Simulation summary

amorphous InGaZnO4 (cooled at 3 K/ps), O atom (bonded to 1 In, 2 Ga and 1 Zn; 2.79 Å from the defect) at an O vacancy holding one H (charge +1; as H on metal; the missing O was bonded to 1 In, 1 Ga and 2 Zn; nearest metals Ga at 1.9 Å, Zn at 2.1 Å, Zn at 2.5 Å, In at 2.6 Å and Ga at 3.5 Å) / r2SCAN (remark: such values missed their lab check; a learned potential made the glass) / quadrupole coupling C_Q of ¹⁷O -3.67 MHz / field-gradient asymmetry η 0.75